First-principles data

Compound, Symmetry, Theory, Energy above hull [meV/atom], Cohesive energy [eV/atom], Density [g/cm³], Formation energy with spin-orbit coupling [eV/atom]
monoclinic PaLi2Te3, C2/m, r²SCAN+rVV10, 6, 4.04, 6.07, -1.101